[PBE+D3] CuBiSe2 [Pmmn], biaxially strained by +1.6% in the (010) plane: theoretical E_gap = 0.00 eV
[DFT (PBE)] LiSr2CoN2 [P4_2/mnm], AFM, alternating (001) planes: theoretical E_gap = 0.33 eV